Calculated properties

* amorphous indium gallium zinc oxide with an atomic ratio of In:Ga:Zn = 5:1:3, O atom (bonded to 4 In and 1 Zn; to 3 In and 1 Zn without the defect; 3.00 Å from the defect) at interstitial H (charge -1; as H on metal; nearest metals In at 1.8 Å, Ga at 2.0 Å, Ga at 2.6 Å, Zn at 2.8 Å and In at 3.4 Å): DFT (r2SCAN) (remark: such values missed their lab check; a learned potential made the glass; usually not the lowest form at this charge) ¹⁷O QCC (C_Q) 3.25 MHz, EFG asymmetry parameter η 0.31
* amorphous InGaZnO4 (cooled at 3 K/ps), O atom (of a hydroxyl; neighbours Zn at 2.02 Å (which has 4 O), In at 2.17 Å (5 O), In at 2.32 Å (5 O); H at 0.990 Å; 0.99 Å from the defect) at interstitial H (charge -1; as a hydroxyl; nearest metals In at 2.5 Å, Zn at 2.6 Å, In at 2.6 Å, Ga at 2.8 Å and Zn at 2.8 Å): HSE06 on r2SCAN geometries (remark: such values missed their lab check; a learned potential made the glass; it may ionize in a larger cell; metals trap two of the electrons, and in HSE06 such forms are almost never as stable as charge +1) ¹⁷O QCC (C_Q) -4.67 MHz, EFG asymmetry parameter η 0.30